Within DFT-PBEsol, tetragonal RuPt in P4/nmm, #129 is found to have a DOS near EF (about ±0.2 eV) of 0.856 states/eV per atom, an average vF of 5.370 10⁵ m/s, a modulus of rigidity (Hill average) of 154.2 GPa, a polycrystalline Young's modulus (Hill) of 397.4 GPa, an elastic stiffness constant C11 of 611.2 GPa and an elastic stiffness constant C12 of 121.0 GPa.
orthorhombic Al₃Ga₂N₄P in Imm2, #44 was studied in PET-OMat-S (machine-learned potential), where its aggregate compressional wave velocity VP equals 8.020 km/s, its transverse acoustic velocity vT in polycrystalline form equals 4.638 km/s and its Debye temperature derived from elastic moduli equals 660.0 K.
monoclinic Li₂SiO₃ in Cc, #9 was studied in SevenNet-l3i5 (machine-learned potential) (remark: without LO-TO splitting), where its highest Γ-point phonon frequency equals 987 1/cm.
Within mTASK, Pb4Zr3O10 in I4/mmm is found to have a CBM effective mass of 0.45 mₑ.